Calculated properties

| crystal | space group | case | method | remark | mean atomic volume [Å³/atom] |
|---|---|---|---|---|---|
| PdPtNi4B2 | Amm2 | +0.8% biaxial strain in the (001) plane | HSE06 | doubtful: it relaxed to a cell whose proportions differ from the given one's by over 8% | 10.4 |